When antipolar orthorhombic (Pbca) Hf0.5Zr0.5O2 with Ce on 12.5% of the cation sites (stress-free, one quasi-random Hf14Zr14Ce4O64 cell) is calculated with r²SCAN+rVV10, the effective coordination of Ce atoms is 6.8, the d_mean(Ce), bond length is 2.267 angstrom, the effective coordination of Hf atoms is 6.9, the d_mean(Hf), bond length is 2.140 angstrom, the effective coordination of Zr atoms is 6.8 and the d_mean(Zr), bond length is 2.153 angstrom. We ran r²SCAN+rVV10 on the tetragonal polymorph of ZrO2 (P42/nmc) with cerium replacing 12.5% of the host cations (εxx = εyy = 0% referred to the polar phase's (111) plane, this phase's own lowest-energy orientation, one SQS realization, Zr28Ce4O64) and found that its effective coordination of Ce atoms is 7.5, its d_mean(Ce), bond length is 2.295 angstrom, its effective coordination of Zr atoms is 6.6, its d_mean(Zr), bond length is 2.161 angstrom, its effective coordination of O atoms is 3.3 and its d_mean(O), bond length is 2.175 angstrom. When Pca21-phase Hf0.5Zr0.5O2 doped with 12.5% La and 6.25% Ce (cation-site basis) and containing 3.12% compensating O vacancies (O-site basis) (0 GPa, Hf13Zr13La4Ce2O62 quasirandom supercell, single configuration) is calculated with r²SCAN+rVV10 (remark: the polar phase is strongly distorted), the effective coordination of Ce atoms is 7.4, the d_mean(Ce), bond length is 2.324 angstrom, the effective coordination of O atoms is 3.3 and the d_mean(O), bond length is 2.162 angstrom. When the antipolar Pbca phase of Hf0.5Zr0.5O2 with 9.38% Ce substitution on the cation sublattice (0 GPa, Zr15Hf14Ce3O64 quasirandom supercell, single configuration) is calculated with r²SCAN+rVV10, the effective coordination of Ce atoms is 6.8, the d_mean(Ce), bond length is 2.266 angstrom, the effective coordination of Hf atoms is 6.9, the d_mean(Hf), bond length is 2.139 angstrom, the effective coordination of Zr atoms is 6.8 and the d_mean(Zr), bond length is 2.152 angstrom. We ran r²SCAN+rVV10 on the antipolar Pbca phase of HfO2 with 6.25% Ce substitution on the cation sublattice (εxx = εyy = -3% referred to the polar phase's (001) plane, this phase's own lowest-energy orientation, one SQS realization, Hf30Ce2O64) and found that its effective coordination of Ce atoms is 6.7, its d_mean(Ce), bond length is 2.251 angstrom, its effective coordination of Hf atoms is 6.8, its d_mean(Hf), bond length is 2.130 angstrom, its effective coordination of O atoms is 3.4 and its d_mean(O), bond length is 2.133 angstrom. When cerium-doped o-Hf0.5Zr0.5O2 (Pbcn), dopant content 6.25% of cation sites (εxx = εyy = -2% referred to the polar phase's (001) plane, this phase's own lowest-energy orientation, one SQS realization, Hf15Zr15Ce2O64) is calculated with r²SCAN+rVV10, the effective coordination of Ce atoms is 5.8, the d_mean(Ce), bond length is 2.228 angstrom, the effective coordination of Hf atoms is 5.8, the d_mean(Hf), bond length is 2.078 angstrom, the effective coordination of Zr atoms is 5.7 and the d_mean(Zr), bond length is 2.089 angstrom. We ran r²SCAN+rVV10 on the tetragonal polymorph of HfO2 (P42/nmc) with cerium replacing 12.5% of the host cations (εxx = εyy = +2% referred to the polar phase's (111) plane, this phase's own lowest-energy orientation, one SQS realization, Hf28Ce4O64) (remark: the tetragonal cell is distorted, and is tetragonal only on average) and found that its effective coordination of Ce atoms is 7.4, its d_mean(Ce), bond length is 2.310 angstrom, its effective coordination of Hf atoms is 6.5, its d_mean(Hf), bond length is 2.133 angstrom, its effective coordination of O atoms is 3.3 and its d_mean(O), bond length is 2.153 angstrom. We ran r²SCAN+rVV10 on ZrO2 with the monoclinic P21/c structure and 6.25% cationic substitution by Ce (εxx = εyy = +3% referred to the polar phase's (111) plane, this phase's own lowest-energy orientation, one SQS realization, Zr30Ce2O64) and found that its effective coordination of Ce atoms is 6.6, its d_mean(Ce), bond length is 2.258 angstrom, its effective coordination of Zr atoms is 6.7, its d_mean(Zr), bond length is 2.148 angstrom, its effective coordination of O atoms is 3.4 and its d_mean(O), bond length is 2.151 angstrom. When ZrO2 with the monoclinic P21/c structure and 6.25% cationic substitution by Ce (0 GPa, Zr30Ce2O64 quasirandom supercell, single configuration) is calculated with r²SCAN+rVV10, the effective coordination of Ce atoms is 6.7, the d_mean(Ce), bond length is 2.253 angstrom, the effective coordination of Zr atoms is 6.7, the d_mean(Zr), bond length is 2.145 angstrom, the effective coordination of O atoms is 3.4 and the d_mean(O), bond length is 2.151 angstrom. We ran r²SCAN+rVV10 on m-Hf0.5Zr0.5O2 (space group P21/c) with substitutional Y at 6.25% and Ce at 3.12% of cation sites plus charge-compensating vacancies at 1.56% of O sites (0 GPa, Zr15Hf14Y2CeO63 quasirandom supercell, single configuration) and found that its effective coordination of Ce atoms is 6.3, its d_mean(Ce), bond length is 2.254 angstrom, its effective coordination of O atoms is 3.4 and its d_mean(O), bond length is 2.141 angstrom. We ran r²SCAN+rVV10 on the polar Pca2₁ phase of ZrO2 with 25 cat.% Ce (0 GPa, Zr24Ce8O64 quasirandom supercell, single configuration) (remark: the polar phase is strongly distorted) and found that its effective coordination of Ce atoms is 6.9, its d_mean(Ce), bond length is 2.284 angstrom, its effective coordination of Zr atoms is 6.6, its d_mean(Zr), bond length is 2.153 angstrom, its effective coordination of O atoms is 3.3 and its d_mean(O), bond length is 2.177 angstrom. When the polar Pca2₁ phase of HfO2 with 18.8 cat.% Ce (0 GPa, Hf26Ce6O64 quasirandom supercell, single configuration) is calculated with r²SCAN+rVV10, the effective coordination of Ce atoms is 6.8, the d_mean(Ce), bond length is 2.269 angstrom, the effective coordination of Hf atoms is 6.7, the d_mean(Hf), bond length is 2.138 angstrom, the effective coordination of O atoms is 3.4 and the d_mean(O), bond length is 2.155 angstrom.